At the HSE06-D3//r2SCAN+rVV10 level, EtSH adsorbed on GaAs(110), with one OH on each top Ga and one H on each top As (coverage 0.74 per nm², intact) (remark: not checked against measurements; the surface is metastable, as it has a lower form; at best metastable, as a reacted form is lower in r2SCAN+rVV10) shows an adsorption energy (negative if bound) of -0.61 eV.

At the DFT (PBEsol) level, diffusion of C along the Mo(110)–Ru(0001) coincidence boundary (matched at 15:16 surface cells, rotated by 24.7°, Ru strained by 3% and 0.9%) (remark: the same calculation in r2SCAN missed its lab check; an idealized interface) shows an energy change on segregation from the lowest-energy site in bulk Mo (negative if energetically favourable) of -1.23 eV.

According to PBEsol at r2SCAN's lattice, a vacancy–Be defect pair (V(N)–Be(Al)) in wurtzite AlN (charge -1, Cs symmetry, atom: the defect's Be, with 3 N as neighbours) has a largest wavenumber from the one-atom partial Hessian (rest of the lattice frozen) of 669 cm-1.

At the CCSD(T) with measured sublimation enthalpies and rev-vdW-DF2's formation energy of the solid level, the reaction 5 MoH2Cp2(g) + 3 SiH3CH3(g) → Mo5Si3(s) + 53/5 CpH(g) + 36/5 H2(g) shows an enthalpy of reaction at 298 K of -1.56 eV.

According to r2SCAN molecular dynamics, the recoil ejection of F from the surface of bare amorphous HfO2 plus 0.8 HF/nm² (kick along the outward normal to the F atom, which has 1 F-Hf bond to the surface and lies 0.21 Å below the highest atom, 1.19 nm² cell at 0 K) (remark: not checked against measurements; the fragment may still share charge with the slab where its flight was stopped; a learned potential made the glass) has an estimated asymptotic outward kinetic energy of F for an initial recoil energy of 7.94 eV of 0.11 eV.

At the RPBE//rev-vdW-DF2 level, Zn(C2H5)2 on W(110) (remark: the same calculation in rev-vdW-DF2 missed its lab check; some starts fell apart, so it may be short-lived) shows an adsorption energy E_ads (negative = bound) of -0.56 eV and a formation energy E_f with respect to solid zinc and gaseous CH4 and H2 of 3.21 eV.

According to HSE06 hybrid DFT, Y at the Zr position in monoclinic ZrO2 (space group P21/c, No. 14) (net spin 1 μB at charge 0 and 0 μB at charge -1) (remark: the same atoms are lower as another defect; such energies were too low in their lab check) has a vertical emission energy for radiative electron capture at charge state 0 of 3.49 eV.

According to HISS, a C dangling bond (backed by three C) near the interface of SiO2 on diamond(111) (0.9 Å into the diamond from interface 1, Fermi level at the VBM of diamond, against H2 molecules) (remark: one site in one model; not checked against measurements) has an E^f (q = +1), H-passivated site as reference of 2.13 eV, an E^f (q = 0), H-passivated site as reference of 2.27 eV and an E^f (q = -1), H-passivated site as reference of 6.03 eV.

At the ωB97X-D3(BJ) level, the oxidative addition IrH(PF3)3(g) + NH3(g) → IrH2(NH2)(PF3)3(g) shows a net charge on the Ir atom in reactant 1 by Hirshfeld partitioning of -0.23 e, a length of the reacting N–H bond in the second reactant of 1.01 angstrom, a MBO of the reacting N–H bond in reactant 2 of 1.00 and a Hirshfeld charge of the nitrogen atom in the second reactant of -0.33 e.

At the r2SCAN on r2SCAN+rVV10 geometries level, a surface N atom (bonded to 4 Ta, and to Si of the adsorbate; 0.4 Å above the adsorbate-free surface's top heavy atom) beside reacted SiMe3(OMe) (split into C3H9Si (on N) and CH3O (on Ta)) on bare cubic TaN(100), distorted (coverage 0.65 per nm²) (remark: the thin slab distorts; the surface is metastable, as it has a lower form; other products may be lower) shows a ground-state Bader charge of N of -1.87 e and a N Bader charge (core-hole state, incl. hole charge) of -1.54 e.

At the HSE06 on r2SCAN+rVV10 geometries level, (Mg, Si) co-doped layered hexagonal GaN with 8.33% Mg and 8.33% Si on the cation sites, layers held flat (clamped to the wurtzite phase's (0001) plane at +2% biaxial strain, one quasi-random Ga40Mg4Si4N48 cell) (remark: this method missed its lab check) shows a computed band-gap energy (counting any defect levels) of 2.9 eV.

At the r2SCAN meta-GGA level, an O atom (bonded to 1 In and 2 Zn; 3.83 Å from the defect) at an O vacancy holding one H (charge -1; as H on metal; the missing O was bonded to 4 In; nearest metals In at 1.5 Å, In at 2.1 Å, In at 2.2 Å, In at 2.5 Å and Zn at 3.7 Å) in amorphous 5:1:6 indium-gallium-zinc oxide (remark: such values missed their lab check; a learned potential made the glass; it may ionize in a larger cell; metals trap two of the electrons, and in HSE06 such forms are almost never as stable as charge +1) shows a C_Q(¹⁷O) of 4.18 MHz and an electric-field-gradient (EFG) asymmetry η of 0.26.

At the r2SCAN+rVV10//rev-vdW-DF2 level, HN(CH3)2(ads) on RuAl(110) with Al/Ru termination (remark: the same calculation in rev-vdW-DF2 missed its lab check on binding energies; the slab's lower magnetic state isn't used) shows a harmonic Gibbs free energy of adsorption at 10 Pa and 200 °C of -0.12 eV, a harmonic Gibbs free energy of adsorption at 10 Pa and 300 °C of 0.14 eV and a harmonic Gibbs free energy of adsorption at 10 Pa and 400 °C of 0.39 eV.

At the r2SCAN molecular dynamics level, one impact of a neutral 15 eV Ar atom on single layer of WSe2 (incident along the normal, aimed at a point 0.1 Å from the highest W atom, on a line that passes 1.84 Å from Se at the top and 1.87 Å from Se at the top, slab at 0 K, depths below the host's highest atom, negative above it) (remark: one trajectory, not a mean) shows a slab KE at t = 65 fs of 3.45 eV, a slab KE at t = 79.5 fs of 3.06 eV, a slab KE at t = 92.7 fs of 3.82 eV, a slab KE at t = 105.7 fs of 4.07 eV, a slab KE at t = 147.4 fs of 5.38 eV and a slab KE at t = 229.8 fs of 4.48 eV.

At the r2SCAN-D4/SMD//B3LYP-D4 level, the oxidation of the Si–Ge bond in the SiGe cluster model Si(OH)3-Ge(SiH3)3 by H2O2 in aqueous solution (3 further explicit waters, etchant at 1 mol/L, multistep oxidation) (remark: this method missed its lab check) shows a Gibbs free energy of the reactant complex relative to the separated reactants at 25 °C of 13.5 kJ mol⁻¹, a relative Gibbs energy of the intermediate adduct (25 °C, separated reactants taken as zero) of 52.3 kJ mol⁻¹, a relative free energy of TS2 with respect to the isolated reactants (Ge-O formation, Si-Ge and O-O bond cleavage, transfer of 2 H, at 25 °C) of 38.8 kJ mol⁻¹ and a relative free energy of the product complex (PC) at 25 °C, with the sum of the isolated reactants set to zero of -429.9 kJ mol⁻¹.

According to r2SCAN meta-GGA, V_O near the a-La2O3/a-HfO2 interface (0.5 Å into the amorphous HfO2 from interface 1) (remark: one site in one model; the glass itself may hold the carrier; a lower structure may be missing; the same calculation in HSE06 missed its lab check) has a +2/+1 CTL referenced to the VBM of amorphous La2O3 of 2.86 eV.

According to B3LYP-D4/C-PCM, the third transition state in the aqueous cleavage of the Si-Si bond of SiF3-SiH(SiH3)2 (a cluster model of silicon) by F⁻ (3 further explicit waters, etchant at 1 mol/L, associative path; at this point: Si-Si breaks) has a Si–Si(leaving group) distance of 3.481 angstrom and a magnitude of the imaginary wavenumber of 48 cm-1.

According to PBEsol ΔSCF on r2SCAN+rVV10 geometries, an N atom (bonded to H, C and Si, and to Mo of the surface; one of 2 alike) of intact adsorbed SiH2(NHtBu)2 on clean Mo(110) surface (coverage 0.65 per nm²) (remark: not checked against measurements; at best metastable, as a reacted form is lower) has a core-level N 1s binding-energy shift (relative to N bonded to H, C and Si in gaseous SiH2(NHtBu)2, after adding the adsorbate-free surface's work function) of -0.06 eV.

According to RPBE//rev-vdW-DF2, the reaction AlHF* → AlH* + F* on Al-terminated Ni2Al3(10-11) has an energy barrier for the surface reaction from the adsorbed initial state of 0.39 eV.

According to a collision-limit estimate on r2SCAN-D4//PBE0-D3(BJ), the gas-phase reaction CuCp(PF3) → CuCp + PF3 (remark: not checked against measurements) has a log₁₀ of the upper-bound high-pressure-limit rate coefficient in s⁻¹ at 200 °C of -7.2, a log₁₀ of the upper-bound high-pressure-limit rate coefficient in s⁻¹ at 300 °C of -2.7 and a log₁₀ of the upper-bound high-pressure-limit rate coefficient in s⁻¹ at 400 °C of 0.5.

According to rev-vdW-DF2, the surface reaction CH3CH_ads → CH2CH_ads + H_ads on HfN(100), Hf/N termination has a stretched C-H bond length in the TS geometry (bond breaking) of 1.66 angstrom, a ν‡ (magnitude of the imaginary frequency, fixed slab) of 690 cm-1, a net Bader charge of the adsorbate at the transition state of -1.09 e and a ZPE correction to Ea,fwd of -0.10 eV.

At the G0W0@ωB97X-D3(BJ)//ωB97X-D3(BJ) level, gaseous Al(nBu)Cl2 (name: butyldichloroaluminium) (remark: not checked against measurements) shows a BE of occupied level 8 (levels counted from the highest, degeneracies grouped) of 14.0 eV, a BE of occupied level 9 (levels counted from the highest, degeneracies grouped) of 15.0 eV, a BE of occupied level 10 (levels counted from the highest, degeneracies grouped) of 16.4 eV, a BE of occupied level 11 (levels counted from the highest, degeneracies grouped) of 19.3 eV, a BE of occupied level 12 (levels counted from the highest, degeneracies grouped) of 21.5 eV and a BE of occupied level 13 (levels counted from the highest, degeneracies grouped) of 23.6 eV.

According to RPBE//r2SCAN+rVV10, the reaction O-H* + YCp3 → O-Y(C5H5)2* + CpH (first ligand exchange) on hydroxylated α-Al2O3(0001) surface bearing 15.3 bridging OH per nm² (1.37 nm² cell) (remark: r2SCAN+rVV10 missed its lab check on barriers) has a largest minimum-to-saddle energy rise of 2.16 eV, an energy of the transition state with respect to the infinitely separated reactants of 2.55 eV, a ΔE‡_rev (adsorbed products → TS) of 1.79 eV and an effective barrier with desorption included (largest climb from any state to a later one along the reaction path) of 2.55 eV.

At the r2SCAN+rVV10 level, layered hexagonal (held flat) GaN with Ca on 16.7% of the cation sites and Hf on 16.7% of the cation sites (clamped to the wurtzite phase's (0001) plane at -2% biaxial strain, one quasi-random Ga32Ca8Hf8N48 cell) shows a cell volume per cation of 25.15 Å^3, an axial ratio c/a of 1.645 and a σin-plane, mean (+ tensile, − compressive) of -16.7 GPa.